Calculated properties

formula; space group; method; result
In3AlN3Sb; R3m, rhombohedral; r2SCAN; "density 6.098 g/cm³; mean distance to the nearest neighbour 2.168 Å; lattice constant a 3.342 Å; lattice constant c 45.20 Å; mean distance from the N site to its 4 nearest neighbours 2.098 Å"
SnGe2S5Te; P1, triclinic; r2SCAN+D3(BJ); "density 4.523 g/cm³; mean distance to the nearest neighbour 2.463 Å; lattice constant a 6.174 Å; lattice constant b 6.199 Å; lattice constant c 7.018 Å; mean distance from the Ge site to its 5 nearest neighbours 2.438 Å"